Calculated properties

Within PBEsol+DMFT, monoclinic FePt$_2$Mn$_6$ (C2/m) (remark: not the ground state) is found to have a theoretical VBM–CBM gap of 0.00 eV.

YInPb2O7 (Imma) was studied in GGA-PBEsol (remark: doubtful: the gap is so narrow that the bands may be inverted), where its electron effective mass equals 0.17 mₑ.

Within GGA-PBEsol, FePt12In3 (P4/mmm) is found to have a lowest optical-branch frequency at the BZ center (negative for an imaginary mode) of 40.74 cm-1.

Within r²SCAN, LiS8 (Cm) (at 3 GPa) is found to have a maximum first-shell bond length around sulfur of 1.896 Å and a (V − V$_0$)/V$_0$ of -10.62 %.